Computed values

Within PBEsol, LaMnNP (space group P4/nmm) (biaxial ε∥ = +3%, (001) plane) is found to have a lattice constant a of 3.879 Å, a lattice constant c of 7.912 Å, a density of 6.663 g/cm³, a mean distance to the nearest neighbour of 2.034 Å, a shortest distance from La to its first shell of neighbours of 2.444 Å and a longest distance from La to its first shell of neighbours of 2.751 Å.
Within PBE+U, Ca2Co2O5 (space group Cc) is found to have a net magnetic moment of 0.00 μB/atom.
Hf2PtSe10Zr2 (space group P3m1) (-0.75% [11-20] uniaxial strain) was studied in r2SCAN+rVV10, where its volume equals 24.6 Å³/atom.
La4PtSe3 (space group Cmmm) (+1% [010] uniaxial strain) was studied in r2SCAN, where its lattice constant a equals 8.704 Å, its lattice constant b equals 12.53 Å, its lattice constant c equals 4.227 Å, its density equals 7.112 g/cm³, its mean distance to the nearest neighbour equals 3.001 Å and its shortest distance from Se to its first shell of neighbours equals 3.034 Å.
magnesium sulfide (space group P42/mnm) was studied in rVV10, where its theoretical smallest direct gap equals 3.226 eV.
AgF2H (space group R-3m) was studied in PBEsol (remark: without LO-TO splitting), where its highest zone-center phonon frequency equals 1578 cm-1.
Within HSE06, LiCa2RuO6 (space group I4/m) (+0.8% uniaxial strain along [110]) is found to have a net magnetic moment of 0.10 μB/atom.
In experiments on Mn5Si3 (P63/mcm), the band gap is 0 eV (metallic, no gap). Within revTPSS, Mn5Si3 (space group P63/mcm) is found to have a theoretical band gap of 0.00 eV.
Within MACE-MPA-0+D3(BJ) (machine-learned potential), As5GaSe6Te3 (space group P3m1) (ε_biax = +3% in the (0001) plane, all other strains zero) is found to have an energy relative to the unstrained cell of 15.01 meV/atom and a mean in-plane stress, positive in tension of 3.072 GPa.
Within SevenNet-0 (machine-learned potential), Hf2Sn (space group P63/mmc) is found to have a bulk modulus of 111 GPa.
MgPb4SSe4 (space group I4/m) (at 3 GPa) was studied in HSE06, where its change in volume equals -5.083 %.
Within PET-MAD-S 1.6 (machine-learned potential), GeNbY (space group I4/mmm) is found to have a lowest optical phonon at the zone centre (negative if imaginary) of 115.9 cm⁻¹.